Q: What does r2SCAN+D3(BJ) give for AlSbSe2Te in P3m1?
A: The elastic stiffness c33 is 53.02 GPa, the elastic stiffness c44 is 12.13 GPa and the Hill-averaged Poisson ratio is 0.286.

Task: estimate the DFT (r2SCAN) result for AgCu2AsSe4 in I-42m.
Answer: elastic stiffness c33 74.18 GPa, elastic stiffness c44 26.02 GPa, Hill-averaged Poisson ratio 0.355, speed of sound (longitudinal, polycrystalline) 3.970 km/s, shear sound speed (polycrystalline) 1.880 km/s and elastic-constant Debye temperature TD 222.2 K

Q: What does hybrid DFT (HSE06) give for HfTiNi2Ge4 in P4mm?
A: The elastic stiffness c33 is 197.1 GPa, the elastic stiffness c44 is 87.21 GPa, the Hill-averaged Poisson ratio is 0.278, the speed of sound (longitudinal, polycrystalline) is 5.076 km/s, the shear sound speed (polycrystalline) is 2.813 km/s and the elastic-constant Debye temperature TD is 377.3 K.

Task: estimate the hybrid DFT (HSE06) result for Pd2Pb3 in P63/mmc.
Answer: elastic stiffness c33 111.2 GPa, elastic stiffness c44 28.63 GPa, Hill-averaged Poisson ratio 0.369, speed of sound (longitudinal, polycrystalline) 3.006 km/s, shear sound speed (polycrystalline) 1.368 km/s and elastic-constant Debye temperature TD 159.3 K

Q: What does hybrid DFT (HSE06) give for AuTaF6 in P42/mcm (on the lattice of AgTaF6)?
A: The elastic stiffness c33 is 43.56 GPa, the elastic stiffness c44 is 0.73 GPa and the Hill-averaged Poisson ratio is 0.458.

Task: estimate the DFT (PBEsol) result for Ir7Pd2 in P-62m.
Answer: elastic stiffness c33 614.7 GPa, elastic stiffness c44 76.19 GPa, Hill-averaged Poisson ratio 0.379, speed of sound (longitudinal, polycrystalline) 4.699 km/s, shear sound speed (polycrystalline) 2.074 km/s and elastic-constant Debye temperature TD 287.3 K

Task: estimate the DFT (PBEsol) result for ZnAl2GeO6 in R3.
Answer: elastic stiffness c33 371.1 GPa, elastic stiffness c44 91.31 GPa, Hill-averaged Poisson ratio 0.283, speed of sound (longitudinal, polycrystalline) 8.379 km/s, shear sound speed (polycrystalline) 4.611 km/s and elastic-constant Debye temperature TD 730.9 K

Task: estimate the AM05 result for MgSn2As2 in R-3m.
Answer: elastic stiffness c33 71.16 GPa, elastic stiffness c44 35.37 GPa, Hill-averaged Poisson ratio 0.260, speed of sound (longitudinal, polycrystalline) 4.035 km/s, shear sound speed (polycrystalline) 2.298 km/s and elastic-constant Debye temperature TD 262.9 K

Task: estimate the N12 result for LaBi in P4/mmm (at the lattice parameters of LaSb).
Answer: elastic stiffness c33 121.6 GPa, elastic stiffness c44 15.05 GPa and Hill-averaged Poisson ratio 0.331

Task: estimate the DFT (r2SCAN) result for Hf5ZrSe3 in R3 (at the lattice parameters of Hf5ZrS3).
Answer: elastic stiffness c33 284.9 GPa, elastic stiffness c44 120.9 GPa, Hill-averaged Poisson ratio 0.351, speed of sound (longitudinal, polycrystalline) 4.559 km/s, shear sound speed (polycrystalline) 2.182 km/s and elastic-constant Debye temperature TD 271.5 K

Q: What does DFT (r2SCAN) give for RuSn2 in I4/mcm?
A: The elastic stiffness c33 is 217.9 GPa, the elastic stiffness c44 is 64.86 GPa, the Hill-averaged Poisson ratio is 0.280, the speed of sound (longitudinal, polycrystalline) is 4.842 km/s, the shear sound speed (polycrystalline) is 2.676 km/s and the elastic-constant Debye temperature TD is 329.4 K.

Q: What does DFT (r2SCAN) give for Cu8Ga in I4/mmm?
A: The elastic stiffness c33 is 189.1 GPa, the elastic stiffness c44 is 82.70 GPa, the Hill-averaged Poisson ratio is 0.357, the speed of sound (longitudinal, polycrystalline) is 4.959 km/s, the shear sound speed (polycrystalline) is 2.341 km/s and the elastic-constant Debye temperature TD is 345.0 K.